First-principles data

Cu1 Ir1 Rh1 Zr1 (Pmmm) | r²SCAN | electrons per atom (filled shells, Zr 4d) 3.0 | band centre from the Fermi level (filled shells, Zr 4d) -3.09 eV | electrons per atom (filled shells, Rh 4d) 8.4 | band centre from the Fermi level (filled shells, Rh 4d) -2.44 eV | electrons per atom (filled shells, Ir 5d) 8.1 | band centre from the Fermi level (filled shells, Ir 5d) -2.61 eV
Au1 La1 Sb2 (I4/mmm) | r2SCAN+rVV10 | electrons per atom (filled shells, Sb 5s) 1.6 | band centre from the Fermi level (filled shells, Sb 5s) -9.30 eV | electrons per atom (filled shells, Sb 5p) 3.5 | band centre from the Fermi level (filled shells, Sb 5p) -2.72 eV
O12 P4 Pu1 (C2/m) | r2SCAN+U | electrons per atom (filled shells, Pu 6d) 1.4 | band centre from the valence band top (filled shells, Pu 6d) -4.26 eV | electrons per atom (filled shells, Pu 5f) 4.6 | band centre from the valence band top (filled shells, Pu 5f) -1.47 eV | electrons per atom (filled shells, P 3p) 1.1 | band centre from the valence band top (filled shells, P 3p) -5.94 eV
Se5 Sn1 Sr2 Te1 (Cmc21) | r2SCAN+rVV10 | electrons per atom (filled shells, Se 4p) 4.8 | band centre from the Fermi level (filled shells, Se 4p) -2.93 eV
C13H12Br2N4OPb (P-1) | r2SCAN+rVV10 | electrons per atom (filled shells, Pb 6s) 2.0 | band centre from the valence band top (filled shells, Pb 6s) -5.83 eV | electrons per atom (filled shells, Pb 6p) 1.1 | band centre from the valence band top (filled shells, Pb 6p) -2.43 eV | electrons per atom (filled shells, C 2p) 2.7 | band centre from the valence band top (filled shells, C 2p) -5.44 eV
Cs2PuCl6 (P-3m1) | r2SCAN+U | electrons per atom (filled shells, Cs 5p) 6.0 | band centre from the valence band top (filled shells, Cs 5p) -6.18 eV | electrons per atom (filled shells, Pu 6d) 2.3 | electrons per atom (filled shells, Pu 5f) 4.8 | band centre from the valence band top (filled shells, Pu 5f) -1.54 eV | electrons per atom (filled shells, Cl 3p) 5.4
La1 P2 Ti1 (R-3m) | r²SCAN | electrons per atom (filled shells, La 5d) 2.2 | electrons per atom (filled shells, La 4f) 0.2 | band centre from the Fermi level (filled shells, La 4f) -1.99 eV | electrons per atom (filled shells, Ti 3d) 2.7 | band centre from the Fermi level (filled shells, Ti 3d) -2.56 eV | electrons per atom (filled shells, P 3p) 3.8
SrScS2F (P4/mmm) | r²SCAN | electrons per atom (filled shells, Sc 3d) 1.4 | band centre from the valence band top (filled shells, Sc 3d) -3.68 eV | electrons per atom (filled shells, S 3p) 5.1 | band centre from the valence band top (filled shells, S 3p) -2.06 eV | electrons per atom (filled shells, F 2p) 5.6 | band centre from the valence band top (filled shells, F 2p) -5.92 eV